{"formula": "clean (-111)-oriented monoclinic HfO2 surface", "case": "surface O atom (bonded to 2 Hf, and to Ti of the adsorbate; 0.1 Å above the adsorbate-free surface's top heavy atom) beside intact adsorbed TiCl4, coverage = 0.76/nm2", "xc": "r2SCAN on r2SCAN+rVV10 geometries", "net Bader charge of the oxygen atom in the ground state [e]": -1.14, "Bader charge of O with the core hole (hole charge included) [e]": -0.73}
{"formula": "InGaZnO4", "sg": "P2/m, monoclinic", "case": "tungsten-nitrogen pair (W_In–N_O), defect of net charge +2 at the In position 2.17–2.23 Å from 6 O and the O position 1.94 Å from 1 Ga and 2.21–2.23 Å from 3 In, row-wise Ga/Zn order", "xc": "r2SCAN", "avg. Bader charge (2 O sites, 2.2 Å from defect center) [e]": -1.25, "avg. Bader charge (2 O sites, 2.3 Å from defect center) [e]": -1.23, "avg. Bader charge (2 In sites, 2.7 Å from defect center) [e]": 1.93, "q_Bader(Ga) for one atom 2.7 Å from the defect center [e]": 1.91, "q_Bader(O) for one atom 3.0 Å from the defect center [e]": -1.29, "q_Bader(O) for one atom 3.2 Å from the defect center [e]": -1.31}
{"formula": "hydroxylated h-La2O3(0001) with 10.0 OH nm⁻²", "case": "surface O atom (bonded to H and 2 La, and to Hf of the adsorbate; level with the adsorbate-free surface's top heavy atom) beside the adsorbed product of the step O-H* + O-Hf(NEtMe)3* → (O)2Hf(NEtMe)2* + HNEtMe (earlier: Hf(NEtMe)4 binds at O-H and loses NEtMe as HNEtMe), coverage = 0.83/nm2", "xc": "r2SCAN on r2SCAN+rVV10 geometries", "remark": "one of several forms of this termination; the surface is metastable, as it has a lower form; the product may have lower forms", "net Bader charge of the oxygen atom in the ground state [e]": -1.35}
{"formula": "bare MgO(100)", "case": "surface O atom (bonded to 5 Mg, and to Ga of the adsorbate; 0.2 Å above the adsorbate-free surface's top heavy atom) beside intact adsorbed GaMe3, coverage 0.71 per nm²", "xc": "r2SCAN on r2SCAN+rVV10 geometries", "net Bader charge of the oxygen atom in the ground state [e]": -1.60, "Bader charge of O with the core hole (hole charge included) [e]": -0.93}
{"formula": "(101) face of alpha-cristobalite SiO2 carrying 4.9 hydroxyls per square nanometre as single silanols", "case": "O atom (in C8H8O2Ru; bonded to C; accepting an H bond from O; one of 2 alike) of the adsorbed product of the step Ru(chd)(CO)3 → Ru(chd)(CO)2* + CO (chd = 1,3-cyclohexadiene), coverage = 0.61/nm2", "xc": "r2SCAN on r2SCAN+rVV10 geometries", "remark": "the product may have lower forms", "net Bader charge of the oxygen atom in the ground state [e]": -1.20, "Bader charge of O with the core hole (hole charge included) [e]": -0.71, "Bader electron gain ΔN of the adsorbate in response to core ionization (overestimates the transferred charge)": 0.08, "highest minus lowest initial-state O 1s core-level shift (CLS) among like atoms [eV]": 0.25}
{"formula": "HfZrO4", "sg": "Pc, monoclinic", "case": "oxygen-tungsten pair (O_i–W_Hf), polar orthorhombic phase, Hf and Zr in alternate (001) planes, charge +2, on the O site with 2 Zr at 2.04 to 2.16 Å and 1 Hf at 2.13 Å, atom: O with 1 O at 1.44 Å, 2 Zr at 2.11 to 2.15 Å and 1 Hf at 2.70 Å, part of the defect", "xc": "r2SCAN", "net Bader charge on O in the ground state [e]": -0.68}
{"formula": "amorphous Al2O3 bearing 7.2 fluorine atoms per square nanometer", "case": "O atom (bonded to H and C; donating an H bond to F) of intact adsorbed HCOOH, coverage = 0.90/nm2", "xc": "r2SCAN on r2SCAN+rVV10 geometries", "remark": "one small patch, and a learned potential made the glass; the surface is metastable, as it has a lower form", "net Bader charge of the oxygen atom in the ground state [e]": -1.23}
{"formula": "amorphous layers of HfO2 and SiO2 between TiN(001) contacts with 1.7 × 10¹⁴ cm⁻² of additional oxygen", "case": "added O atom (bonded to 6 Ti at 2.14 to 2.23 Å; 4.2 Å into the electrode from the electrode's outer plane against the amorphous HfO2) at O on N's site (4.2 Å into the electrode from the electrode's outer plane against the amorphous HfO2) in a stack", "xc": "r2SCAN", "remark": "one small model of the interface", "ground-state net Bader charge on the oxygen atom [e]": -1.47}
{"formula": "bare Pt(111)", "case": "O atom (in CO; bonded to C) of the adsorbed product of the step Mo(CO)6 → Mo(CO)5* + CO*, coverage 0.94 per nm²", "xc": "r2SCAN on r2SCAN+rVV10 geometries", "remark": "the program warned about the relaxation's electronic state; the product may have lower forms", "net Bader charge of the oxygen atom in the ground state [e]": -1.07, "Bader charge of O with the core hole (hole charge included) [e]": -0.71, "Bader electron gain ΔN of the adsorbate in response to core ionization (overestimates the transferred charge)": 0.90}
{"formula": "β-Ga2O3", "sg": "C2/m, monoclinic", "case": "yttrium replacing gallium, charge 0, on the Ga site with 6 O at 1.94 to 2.07 Å, atom: O with 3 Ga at 1.86 to 1.98 Å, 3.1 Å from the defect", "xc": "r2SCAN", "net Bader charge on O in the ground state [e]": -1.31, "change in O Bader charge relative to the perfect crystal [e]": -0.01}
{"formula": "bixbyite In2O3", "case": "tellurium replacing oxygen, q = 0", "xc": "r2SCAN", "avg. Bader charge (3 O sites, 3.2 Å from defect center) [e]": -1.29, "q_Bader(O) for one atom 3.3 Å from the defect center [e]": -1.28, "q_Bader(O) for one atom 3.4 Å from the defect center [e]": -1.28, "q_Bader(O) for one atom 3.5 Å from the defect center [e]": -1.29, "q_Bader(In) for one atom 3.5 Å from the defect center [e]": 1.93, "q_Bader(O) for one atom 3.6 Å from the defect center [e]": -1.28}
{"formula": "monoclinic ZrO2", "sg": "P2_1/c, monoclinic", "case": "vacancy-chlorine pair (V_Zr–Cl_O), charge state -3, at the O site coordinated by 3 Zr at 2.05–2.16 Å", "xc": "r2SCAN", "q_Bader(O) for one atom 3.8 Å from the defect center [e]": -1.31, "q_Bader(Zr) for one atom 4.1 Å from the defect center [e]": 2.60}
{"formula": "GaN(10-10), with one NH2 on each top Ga and one H on each top N", "case": "O atom (in ClMoO2; bonded to Mo) of the adsorbed product of the step N-H* + MoO2Cl2 → N-MoO2Cl* + HCl, coverage 1.01 per nm²", "xc": "r2SCAN on r2SCAN+rVV10 geometries", "remark": "the product may have lower forms; less sure, as electrons probably drifted into a level that the hole pulls down", "Bader charge of O with the core hole (hole charge included) [e]": -0.52, "Bader electron gain ΔN of the adsorbate in response to core ionization (overestimates the transferred charge)": 0.39}
{"formula": "rutile GeO2", "case": "fluorine-arsenic pair (F_O–As_Ge), q = 0", "xc": "r2SCAN", "avg. Bader charge (2 O sites, 2.9 Å from defect center) [e]": -1.29, "q_Bader(O) for one atom 3.0 Å from the defect center [e]": -1.25, "avg. Bader charge (2 O sites, 3.4 Å from defect center) [e]": -1.29, "q_Bader(O) for one atom 3.5 Å from the defect center [e]": -1.29, "q_Bader(O) for one atom 4.4 Å from the defect center [e]": -1.30}
{"formula": "rutile SnO2", "case": "sulfur replacing oxygen, charge 0, atom: O with 3 Sn at 2.03 to 2.10 Å, 2.8 Å from the defect", "xc": "r2SCAN", "net Bader charge on O in the ground state [e]": -1.29, "change in O Bader charge relative to the perfect crystal [e]": 0.00}
{"formula": "ZnO", "case": "sodium-fluorine pair (Na_Zn–F_O), charge 0, atom: O with 3 Zn at 1.91 to 1.92 Å and 1 Na at 2.16 Å, 2.2 Å from the defect", "xc": "r2SCAN", "net Bader charge on O in the ground state [e]": -1.29, "change in O Bader charge relative to the perfect crystal [e]": -0.02}